- RhCu₂Al [#123]: DFT-PBEsol Drude plasma energy (along c) 3.501 eV, resistivity times mean free path, ρλ (mean over directions) 13.07 10⁻¹⁶ Ω m², resistivity times mean free path, ρλ (in the basal plane) 10.39 10⁻¹⁶ Ω m², resistivity times mean free path, ρλ (along c) 27.08 10⁻¹⁶ Ω m², Poisson's ratio (Hill average) 0.311, longitudinal speed of sound in a polycrystal 5.832 km/s
- Ca₂PdAgP₂ [#187]: DFT-PBEsol (remark: doubtful: two programs disagree under PBEsol) Drude plasma energy (along c) 0.300 eV, resistivity times mean free path, ρλ (along c) 1175 10⁻¹⁶ Ω m²